{"compound": "hexagonal Nb₄WC₂N₃", "space_group": "P-6m2, #187", "system": "V_W (q = 0) center, 40-site supercell", "method": "TM", "density of states within about 0.4 eV of the Fermi level [states/eV per atom]": 0.462}
{"compound": "AgP₂VS₆", "system": "Zn_P center in a sheet, 1 out of 4", "method": "GGA-PBEsol", "remark": "not the ground state; doubtful: the moment doesn't fit the electron count, so bands are partly filled on this k-mesh", "density of states within about 0.4 eV of the Fermi level [states/eV per atom]": 0.359, "spin polarisation near the Fermi level [%]": 18.03, "net spin moment of the cell [μB]": 1.769, "largest spin moment on one atom [μB]": 1.063}
{"compound": "orthorhombic Y₃GeC", "space_group": "Cmcm, #63", "system": "Nᵢ (q = 0) center, 30-site supercell", "method": "GGA-PBEsol", "density of states within about 0.4 eV of the Fermi level [states/eV per atom]": 0.602}
{"compound": "monoclinic scandium hafnium zirconium nitride (ScHfZr₂N)", "space_group": "P2/m, #10", "system": "W_Zr center, 1 out of 12", "method": "r2SCAN+SOC", "density of states within about 0.4 eV of the Fermi level [states/eV per atom]": 0.840}
{"compound": "Ru6IrAg", "space_group": "P4/mmm", "system": "neutral Ir vacancy, 32-atom cell", "method": "r2SCAN+SOC", "density of states within about 0.4 eV of the Fermi level [states/eV per atom]": 1.293}
{"compound": "triclinic Ta₂Pt₃S₂Se₈", "space_group": "P-1, #2", "system": "Sb_Ta center, 1 out of 4", "method": "SOGGA11", "density of states within about 0.4 eV of the Fermi level [states/eV per atom]": 0.222}
{"compound": "TiCr2", "space_group": "Fd-3m", "system": "Mn substituting for Ti, 1 in 8", "method": "LDA", "density of states within about 0.4 eV of the Fermi level [states/eV per atom]": 0.855, "spin polarisation near the Fermi level [%]": 1.90, "net spin moment of the cell [μB]": 0.213, "largest spin moment on one atom [μB]": 0.264}
{"compound": "rhombohedral Y₈Pt₃PSe₄", "space_group": "R-3m, #166", "method": "AM05", "density of states within about 0.4 eV of the Fermi level [states/eV per atom]": 0.637}
{"compound": "monoclinic Sn₂Si₅C₆Ge", "space_group": "Cm, #8", "method": "mBEEF", "density of states within about 0.4 eV of the Fermi level [states/eV per atom]": 0.091}
{"compound": "rhombohedral potassium manganese oxide (K₃Mn₂O₈)", "space_group": "R-3m, #166", "system": "V_O (q = 0) center (2-fold site), 26-site supercell", "method": "LDA", "density of states within about 0.4 eV of the Fermi level [states/eV per atom]": 0.532, "spin polarisation near the Fermi level [%]": 46.80, "net spin moment of the cell [μB]": 3.953, "largest spin moment on one atom [μB]": 2.006}
{"compound": "tetragonal tantalum selenide (Ta₂Se)", "space_group": "P4/nmm, #129", "system": "Ge_Ta center (13-fold site), 25% Ge doping", "method": "HSE06+D3(BJ)", "density of states within about 0.4 eV of the Fermi level [states/eV per atom]": 0.396}
{"compound": "tetragonal intermetallic Sc₇TaAg₄Zn₄", "space_group": "I4/mmm, #139", "system": "two solute atoms near each other", "method": "HSE06", "density of states within about 0.4 eV of the Fermi level [states/eV per atom]": 0.557}
{"compound": "trigonal intermetallic CaAu₆Ga₂", "space_group": "P-31m, #162", "system": "Ca_Ga (q = 0) center, 27-site supercell", "method": "GGA-PBEsol", "density of states within about 0.4 eV of the Fermi level [states/eV per atom]": 0.347}
{"compound": "monoclinic In₄GaTe₃Se₂", "space_group": "C2/m, #12", "system": "Ga_In (q = 0) center (site 1 of 2), 30-site supercell", "method": "GGA-PBEsol", "density of states within about 0.4 eV of the Fermi level [states/eV per atom]": 0.434}
{"compound": "Ti5Mo5Ge3Si3", "space_group": "Cm", "system": "Hf substituting for Ti (next to 2 Ge, 2 Mo, 3 Si and 4 Ti), 1 in 10", "method": "r²SCAN", "density of states within about 0.4 eV of the Fermi level [states/eV per atom]": 0.526}
{"compound": "trigonal zirconium silicide (Zr₅Si₃)", "space_group": "P-31m, #162", "system": "Ge_Si center, 1 out of 18", "method": "HSE06", "density of states within about 0.4 eV of the Fermi level [states/eV per atom]": 0.366}